Computed values

Formula	System	Method	Remark	Anharmonic wavenumber (Morse estimate) [cm-1]
amorphous SiO2 slab bearing 4.1 OH per square nanometer of surface	band of the O-H stretch of weakly hydrogen-bonded OH bonded to Si (one mode per cell) at the reacting site before the step O-H* + (O)2Hf(C5H5)(NMe2)* → (O)3Hf(C5H5)* + HNMe2 (earlier: HfCp(NMe2)3 binds at O-H and loses NMe2 as HNMe2, then the grafted group loses NMe2 as HNMe2 to another O-H), 1.5 nm² cell	r2SCAN+rVV10	such values missed their lab check in r2SCAN+rVV10; one small patch, and a learned potential made the glass; rough for a hydrogen-bonded group	3570
hydroxyl-covered monoclinic HfO2(001) with 7.6 bridged OH groups per nm²	band of the O-H stretch of hydrogen-bonded OH bonded to two Hf (the lower in wavenumber of 2 such; one mode per cell) at the reacting site after the step O-H* + O-HfCl3* → (O)2HfCl2* + HCl (earlier: HfCl4 binds at O-H and loses Cl as HCl; one surface proton had also moved), 1.1 nm² cell	r2SCAN+rVV10	such values missed their lab check in r2SCAN+rVV10; the product may have lower forms; rough for a hydrogen-bonded group	2703